Computed values

With r²SCAN+rVV10, we obtain for CsB₄H (I4/mmm, tetragonal) a formation energy of -0.18 eV/atom.
Calculations on Bi2MgTe4 (C2/m) with r²SCAN+rVV10 yield a calculated band gap of 0.98 eV.
Calculations on YNaGeS₃ (P2₁/m, monoclinic) with r²SCAN+rVV10 yield a density of 3.45 g/cm³ and a cohesive energy of 4.61 eV/atom.
With r²SCAN, we obtain for a Cu₄Ac₃Si₄(112) slab (Immm, orthorhombic) a surface energy of 1.09 J/m2.
Calculations on VFe₂Si (P4₂/mmc, tetragonal) with r²SCAN yield a shear modulus of 110 GPa and a Young's modulus of 274 GPa.
Calculations on Bi₃LiO₈ (P2₁/c, monoclinic) with r²SCAN yield a bulk modulus of 108 GPa.
Calculations on strontium pyrotantalate (Cmcm, orthorhombic) with r²SCAN+rVV10 yield a density of 7.07 g/cm³, an energy above competing phases of -3 meV/atom and a cohesive energy of 7.06 eV/atom.
With r²SCAN, we obtain for a NiTaB(101) slab (Pnma, orthorhombic) (spin polarisation off) a work function of 4.90 eV.
Calculations on Bi₂Ca₆S₉ (C2/c, monoclinic) (spin polarisation off) with r²SCAN+rVV10 yield a formation energy of -1.85 eV/atom.
Calculations on Te₃SO₁₂ (P1̄, triclinic) with r²SCAN yield a net magnetic moment of 0.00 μB/atom.
Calculations on Ba4TcO6 (R-3c) with HSE yield a calculated band gap of 3.08 eV.
With HSE, we obtain for SnIr₃Zr₂ScTe₂ (Cm, monoclinic) a calculated band gap of 1.24 eV.
Calculations on a Ti₅N₄(101̄4) slab (P3̄m1, trigonal) with r²SCAN yield a work function of 2.95 eV.
With r²SCAN+rVV10, we obtain for PdSb18Te9 (P2/m) a shear modulus of 20 GPa and a Young's modulus of 50 GPa.
Calculations on In₂LuTl₃Se₆ (C2/m, monoclinic) with r²SCAN yield a shear modulus of 22 GPa and a Young's modulus of 56 GPa.
Calculations on a ZnLa₂P₄(101̄) slab (P2₁, monoclinic) with r²SCAN yield a surface energy of 0.74 J/m2.